With ωB97X-D3(BJ), we obtain for gaseous CrO2 (name: chromium dioxide) an ω_1 (harmonic, 3 modes in ascending order) of 260 1/cm, an ω_2 (harmonic, 3 modes in ascending order) of 1056 1/cm and an ω_3 (harmonic, 3 modes in ascending order) of 1077 1/cm.
Calculations on ZrO2 in the tetragonal P42/nmc phase with 12.5% titanium substitution on the cation sublattice (clamped to the polar phase's (111) plane at 0% biaxial strain, in its own lowest orientation, one quasi-random Zr28Ti4O64 cell) with DFT-PBEsol (remark: the same calculation in r2SCAN+rVV10 missed its lab check; the tetragonal cell is distorted, and is tetragonal only on average) yield a tr(ε^S)/3 (static, relative) of 53.6, a zero-frequency out-of-plane permittivity, strain-clamped, with the fourfold axis roughly 55° from the film normal of 54.3, a lowest principal clamped static permittivity ε^S of 20.9, an intermediate principal clamped static permittivity ε^S of 64.0 and a largest principal low-frequency dielectric constant, clamped (fixed strain) of 75.8.
With transition-state theory on rev-vdW-DF2//r2SCAN+rVV10, we obtain for MoO2Cl2 adsorbed on a full inhibitor layer of hexamethyldisilazane (bound by SiMe3(NHSiMe3) → Si2C6H18N* + ½ H2; 1.7 per nm²) on bare TiN(100) (1.78 nm² cell) (remark: not checked against measurements; its electronic state is in doubt; with estimated vibrations) an Arrhenius activation energy Ea,des for desorption of the intact molecule, T = 400 °C of 2.94 eV, a common logarithm of k_des in s⁻¹ for the molecularly adsorbed species leaving intact at 250 °C of -9.3, a common logarithm of k_des in s⁻¹ for the molecularly adsorbed species leaving intact at 400 °C of -2.9 and a common logarithm of k_des in s⁻¹ for the molecularly adsorbed species leaving intact at 550 °C of 1.1.
With LC-ωPBE-D3(BJ)/SMD//B3LYP-D4 with no outer waters, we obtain for the aqueous equilibrium [Cu(H2O)6]²⁺ + C2H6O2 ⇌ [Cu(C2H6O2)(H2O)5]²⁺ + H2O (ligand, in any protonation state: ethylene glycol) (remark: the same calculation in ωB97M-V/SMD missed its lab check; the method's mean absolute error on like measurements is 8.8 log units) a log stability constant (log₁₀ K) at 25 °C of 0.3.
With DFT-r2SCAN, we obtain for Na interstitial in a-LaAlO3 (charge +1, mean over cells' lowest sites) (remark: a learned potential made the glass) a Bader charge of Na of 0.85 e and a net magnetic moment (spin) of 0 μ_B.
Calculations on an O atom (bonded to 3 In and 1 Ga; 3.35 Å from the defect) at interstitial H (charge +1; as a hydroxyl; nearest metals In at 2.5 Å, In at 2.8 Å, In at 2.9 Å, In at 3.1 Å and In at 3.1 Å) in amorphous multicomponent oxide with In, Ga and Zn cations in a mole ratio of 3:1:1 with DFT-r2SCAN (remark: such values missed their lab check; a learned potential made the glass) yield a ¹⁷O quadrupole coupling C_Q (eQV_zz/h) of 3.00 MHz and an EFG asymmetry parameter η of 0.63.
Calculations on the gas-phase reaction CH3NCHC(CH2)OH → CH3NCHCCH + H2O with transition-state theory on ωB97M(2)//PBE0-D3(BJ) with Lindemann falloff (remark: the same calculation in ωB97M-V missed its lab check on main-group rates) yield a common logarithm of the gas-phase rate coefficient in s⁻¹ at 300 °C, N2 pressure 100 Pa of -17.4.
Calculations on the aqueous oxidation of the Si-H bond of Si(OSiH3)3-H (a cluster model of silicon's native oxide) by H2O2 with H3O⁺ (3 further explicit waters, etchant at 1 mol/L, its parts already together, an alternative to the lowest path found, one-step oxidation) with ωB97M-V/C-PCM//B3LYP-D4 (remark: this method missed its lab check) yield a Gibbs free energy barrier at 25 °C (largest rise from the reactants or any preceding minimum) of 138.3 kJ/mol.
Calculations on hexagonal AlN (layered, sheets fixed flat) with an average Sc cation-site occupancy of 41.7% and the dopants in successively filled adjacent layers perpendicular to c (stress-free, Al28Sc20N48 cell) with r2SCAN+rVV10 yield a mean net Bader charge of Sc of 1.88 e, a mean net Bader charge of Al of 2.50 e and a mean net Bader charge of N of -2.24 e.
With PBEsol on rescaled r2SCAN geometries, we obtain for H migration by the interstitial mechanism in ZrSi2 (Cmcm) (remark: not checked against measurements) a 3D migration energy barrier Em without zero-point correction of 0.58 eV and an activation energy for three-dimensional migration including r2SCAN zero-point energy of 0.53 eV.
With scalar-relativistic PBE0, we obtain for an isolated system of one neutral scandium atom and one neutral barium atom (lowest electronic state found, head-on collision, by centre-of-mass energy) (remark: not checked against measurements) a classical turning point at 1000 eV of 0.612 Å and a classical turning point at 3000 eV of 0.4277 Å.
Calculations on a shorted capacitor of polar (Pca21) Hf0.5Zr0.5O2 (111) between Ru(0001) electrodes (6 cation planes thick, ordered alloy, at +1% biaxial strain, hcp Ru strained to fit the film, abrupt single-domain model, polarization counted from cubic fluorite, at the interface that the polarization points toward) with r2SCAN+rVV10 (remark: not checked against measurements) yield a Hf(film)–Ru(electrode) contacts per unit interface area of 13.0 per nm², a minimum d(Hf–Ru) across the interface (film Hf, electrode Ru) of 3.01 Å and a mean contact distance d(Hf_film–Ru_electrode) of 3.29 Å.
With PW6B95-D3(BJ)//ωB97X-D3(BJ), we obtain for an intermediate in the gas-phase oxidative addition of H2 to CuI to give CuH2I (singlet, with both the old and the new bonds) (remark: not checked against measurements) a relative enthalpy at 298 K (vs. separated reactants) of -50.1 kJ/mol.
Calculations on *Si3H8 → *SiH3SiH2SiH2 + *H on Mo5Si3(110) (Si-terminated) with harmonic transition-state theory on rev-vdW-DF2 (remark: this method missed its lab check on barriers; a bond is so stretched that an adsorbate may be little more than its pieces; it probably has a faster way to split; no saddle, as the path falls straight to the products; a reactant or product has no intact minimum; further bonds break past the saddle) yield a log10 kb (s⁻¹ per site, unit coverages) at 300 °C of 8.8.
With ωB97X-D3(BJ), we obtain for gaseous MoO2H⁺ (triplet, rearranged, cation of: hydridodioxomolybdenum) a ZPE correction of 0.434 eV.
With G0W0 from r2SCAN + r2SCAN relaxation energies, we obtain for Be at the Ta position (Be_Ta) in B-ditantalum pentoxide (No. 15) (remark: a charge may not be stable; the host's gap is unsure; the carriers probably lie mostly on the host's atoms; not converged with the cell's size; not checked against measurements) a (+1/0) donor level above the valence band of 1.73 eV.